Computed values

crystal & symmetry & system & theory & result \\
\hline
Li$_2$TaNbO$_6$ (lithium tantalum niobium oxide) & R3 & +1.6% biaxial strain in the (0001) plane & DFT (PBEsol) & hole effective mass (harmonic mean over directions) 2.164 m0; strain energy E$_s$ 3.407 meV/atom; half-trace of the in-plane stress tensor (compression negative) 3.416 GPa \\
Sr$_3$ZrHf$_2$O$_9$ (strontium zirconium hafnium oxide) & P4/mmm & -3% biaxial strain in the (001) plane & DFT (PBEsol) & ε$_⊥$ (normal to the (001) plane) 1.377 % \\